a-SiO2 surface at a coverage of 4.1 OH/nm², band of the O-H stretch of hydrogen-bonded OH bonded to Si (the 3rd highest in wavenumber of 3 such; one mode per cell) at the reacting site after the step O-H* + SiMe3(NEt2) → O-SiMe2(NEt2)* + CH4, computational cell 1.5 nm² in area | GGA-PBEsol (remark: such values missed their lab check in r2SCAN+rVV10; one small patch, and a learned potential made the glass; the product may have lower forms) | harmonic frequency: 2070 cm-1